Computed values

With r2SCAN+rVV10, we obtain for a strontium-on-lanthanum substitution in lanthanum vanadium nickel phosphide (LaVNiP2) (I-4m2, #119) (site fraction 1/5) a substitution energy of 0.7 eV. With MACE-MPA-0 (machine-learned potential), we obtain for strontium magnesium zinc oxide (SrMg2Zn2O5) (C2/m, #12) a formation energy of -2.2 eV per atom. Calculations on the (11-20) surface plane of NiAs-type magnesium telluride (P63/mmc, #194) (6.3 Å thick) with HSE yield a mean distance to the nearest neighbour of 2.796 Å, a distance between the film's outermost nuclei of 4.682 Å and a shortest distance between two atoms of 2.785 Å. With MACE-MPA-0 (machine-learned potential), we obtain for Hf3ZrTi4Mn4Ru4 (P-43m, #215) a shear modulus (Hill average) of 78.01 GPa, a Young's modulus (Hill average) of 202.5 GPa, a highest zone-centre vibration of the computed cell of 257.2 cm⁻¹, an energy of mixing from ZrTiMnRu and HfTiMnRu in the F-43m structure of 0.010 meV/atom, a Poisson's ratio (Hill average) of 0.298 and a longitudinal speed of sound in a polycrystal of 5.288 km/s.